crystal  space group  system  method  effective mass of electrons [m₀]
Pb4O2SBr2  C2/m, No. 12  two-dimensional crystal, 1L  r2SCAN+rVV10  0.35